First-principles data

Formula & Space group & System & Method & Remark & Result \\
\hline
SiO$_2$(101) (α-cristobalite, 4.9 single silanols/nm²) & - & band of the Hf-Cl stretch of Cl bonded to Hf (2 modes per cell) at the reacting site after the step O-HfCl3* + H2Se → O-HfCl2(SeH)* + HCl (earlier: HfCl4 binds at O-H and loses Cl as HCl), lateral cell size 1.6 nm² & r2SCAN+rVV10 & such values missed their lab check in r2SCAN+rVV10; the product may have lower forms; less sure, as it couples to atoms that were held & min. harmonic freq. in the band 348 cm⁻¹; harmonic wavenumber of the highest mode in the band 376 cm⁻¹; harmonic infrared absorption frequency for surface-normal polarisation 374 cm⁻¹; ω$_{harm}$ (E ∥ surface) 356 cm⁻¹ \\
monoclinic HfO2 & P21/c & Lu on Hf's site next to Ta on Hf's site, charge -1, spin 1/2, about C1 symmetry, nucleus: Hf with 7 O at 2.04 to 2.24 Å, 3.41 Å from the atom with the most spin & DD-PBE0 on HSE06 geometries & - & atomic spin population (Voronoi partitioning) 0.009 electrons \\